Calculated properties

formula & space group & system & functional & remark & result \\
\hline
intermetallic V5Cr2Hg2 & I4/mmm, tetragonal & - & DFT-r2SCAN & - & crystallographic density Dx 9.18 g cm⁻³; cohesive energy per atom 3.36 eV/atom; DOS at the Fermi level 0.944 per eV per atom \\
BiInO3 & Pnma & - & DFT-r2SCAN & - & crystallographic density Dx 8.99 g cm⁻³; ΔE vs. competing phases 36 meV per atom; cohesive energy per atom 4.17 eV/atom \\
Sc2InN (scandium indium nitride) & P6_3/mmc, hexagonal & (0001) surface plane & DFT-r2SCAN & - & specific surface energy 1.6 J/m2 \\
Ge6S7Tl2 & Cm, monoclinic & - & DFT-HSE06 & - & calculated energy gap 0.4 eV \\
AsK3S22SbSm5Sr16 & P1, triclinic & - & r²SCAN+rVV10 & 4f moments left out & total magnetic moment per atom 0.0 μB/atom \\
Zr2Si2Te3S4 & P-1 & - & r²SCAN+rVV10 & - & total magnetic moment per atom 0.0 μB/atom \\
OsIrZnAl2 & I4mm & - & DFT-r2SCAN & - & cell volume per atom 14 A^3/atom \\
KMgNaSe4Sn & P2/c, monoclinic & - & r²SCAN+rVV10 & - & modulus of rigidity 27 GPa; Young's modulus E 66 GPa \\
Rh4SnBi4Sb3 (rhodium tin bismuth antimonide) & P1, triclinic & - & r²SCAN+rVV10 & - & modulus of rigidity 43 GPa; Young's modulus E 113 GPa \\
CsPd2As2 (cesium palladium arsenide) & C2/m, monoclinic & (001) surface plane & DFT-PBEsol & - & E_vac − EF 1.0 eV \\
K3NbS3Te & Pm, monoclinic & - & an optimally tuned hybrid with spin-orbit coupling & - & calculated energy gap 3.1 eV \\
Cu3Ga2Al9O18 & P-1 & - & r²SCAN, averaged at 300 K, over all directions & - & average hole effective mass 3.48 mₑ \\
Al2SeTe2 & Cc, monoclinic & - & DFT-HSE06 & - & calculated minimum vertical gap between the valence and conduction bands 2.92 eV; calculated band gap with SOC 2.69 eV \\
Tc3H (technetium hydride) & P6_3/mmc, hexagonal & (0001) surface plane, slab: large & DFT-r2SCAN & - & meta-GGA (r2SCAN) adsorption energy for *N -1.47 eV; meta-GGA (r2SCAN) adsorption energy for *O -1.24 eV; r2SCAN adsorption energy of N relative to that of O -0.23 eV \\
La3NTe & Cmcm, orthorhombic & - & DFT-PBEsol & - & modulus of rigidity 33 GPa; Young's modulus E 86 GPa \\
(010)-oriented GeMnO4 surface & Cmmm, orthorhombic & on: cation & DFT-r2SCAN & with the H2O split & adsorption energy of H2O at a cation site -1.30 eV; cation-site adsorption energy of H2O relative to that of NH3 0.13 eV \\
La3Al2Se7 & P3 & Se vacancy & the study of a defect (r²SCAN+rVV10, against HSE06's band edges) & - & defect formation energy (DFE) with EF at the center of the band gap, under defect-favoring growth conditions 1.26 eV \\
FNbO3Sn & Pna2_1, orthorhombic & - & DFT-r2SCAN & - & formation enthalpy -2.5 eV/atom \\
Bi4CsNi4Te2Y5 & P-3m1, trigonal & - & r²SCAN+rVV10 & - & crystallographic density Dx 7.50 g cm⁻³; ΔE vs. competing phases 28 meV per atom; cohesive energy per atom 4.55 eV/atom; DOS at the Fermi level 0.03 per eV per atom \\
ScZr2Ta3C6 (scandium zirconium tantalum carbide) & C2/m, monoclinic & - & DFT-r2SCAN & - & total magnetic moment per atom 0.0 μB/atom \\
AgMg6ScS8 (silver magnesium scandium sulfide) & Fm-3m, cubic & - & DFT-r2SCAN & - & bulk modulus K 80 GPa \\
InGa2N3 (indium gallium nitride) & Cmc2_1, orthorhombic & - & DFT-HSE06 & - & calculated minimum vertical gap between the valence and conduction bands 1.99 eV; crystallographic density Dx 6.49 g cm⁻³ \\
PbHg10Ge4Te20 & I-4 & interstitial Cu & r²SCAN+rVV10 & may include the filling of a band & binding energy of a single interstitial Cu atom -0.19 eV \\
Al2C3O9 & P6_3/m, hexagonal & - & DFT-r2SCAN & - & r2SCAN electronic dielectric constant 2.26 \\